{"formula": "amorphous InGaZnO4 with 6.9 OH per nm²", "case": "Si atom (in C4H11O3Si; bonded to 3 O, and to O of the surface) of the adsorbed product of the step O-Si(OEt)3* + H2O → O-Si(OH)(OEt)2* + EtOH (earlier: Si(OEt)4 binds at O-H and loses OEt as EtOH), coverage 0.86 per nm²", "xc": "r2SCAN ΔSCF on r2SCAN+rVV10 geometries", "remark": "not checked against measurements; one small patch, and a learned potential made the glass; the surface is metastable, as it has a lower form; the product may have lower forms", "core-level Si 2p3/2 binding-energy shift (relative to Si bonded to 4 O in gaseous Si(OEt)4) [eV]": -1.06, "initial-state part of the Si 2p3/2 shift (relative to Si bonded to 4 O in gaseous Si(OEt)4) [eV]": -0.23, "final-state (screening) part of the Si 2p3/2 shift (relative to Si bonded to 4 O in gaseous Si(OEt)4) [eV]": -0.83}
{"formula": "bare Cu(111)", "case": "Si atom (bonded to 2 H and 2 C, and to 2 Cu of the surface) of intact adsorbed SiH2Me2, coverage 1.14 per nm²", "xc": "RPBE ΔSCF on r2SCAN+rVV10 geometries", "remark": "not checked against measurements", "core-level Si 2p3/2 binding-energy shift (relative to Si bonded to 2 H and 2 C in gaseous SiH2Me2, after adding the adsorbate-free surface's work function) [eV]": -1.38}